DFT results

PET-OMat-S (machine-learned potential) predicts that ordered In0.8Al0.2P0.2As0.8 (R3m, #160) (-1% strain applied along the [11-20] axis) has a V/N of 27.6 Å³/atom.
PBEsol gives cubic ZnKF3 a computed minimum direct energy gap of 5.524 eV.
rVV10 gives Sn4S3O3 (Cm, #8) a V/N of 21.5 Å³/atom.
OFR2 gives Pt2HfSr (P4/mmm, #123) a computed E_g of 0.00 eV.
PBEsol predicts that ZnScMg (P-62m, #189) (remark: without LO-TO splitting) has a highest optical phonon frequency at Γ of 283 cm⁻¹.
PBEsol gives Al2PbSi2O8 (P-3, #147) a lowest optical phonon frequency at Γ (imaginary shown as negative) of 67.39 cm⁻¹, a direction-averaged optical dielectric constant of 3.071, a long-wavelength refractive index n_∞ averaged over polarisation directions of 1.752 and a birefringence Δn (n_e − n_o) of 0.009.
PBEsol+SOC gives NiIr2Co2 (Cm, #8) a DOS within ~0.4 eV of E_F of 1.458 states/eV per atom, a largest atomic spin magnetic moment of 1.290 μ_B and a largest single-atom μ_orb (magnitude) of 0.085 μ_B.
HSE06+BSE gives rhombohedral BaTiO3 (R3m) an E_b^exc of the direct-exciton ground state of 0.448 eV, a lowest dipole-allowed exciton energy of 3.733 eV and an index of refraction at 589 nm (excitons included) of 2.441. In the lab, BaTiO3 (P4mm) shows a refractive index of 2.49 (at 514 nm).